formula	space group	case	experiment	functional	theoretical largest gap near EF [eV]	theoretical HOMO-LUMO gap [eV]
ZrS2	P-3m1, no. 164	neutral sulfur-on-zirconium antisite defect, 27-atom simulation cell, -4.5% equibiaxial strain parallel to (0001)	ZrS2 (P-3m1): band gap 1.68 eV (n-type)	PBE0@PBE	2.015	2.015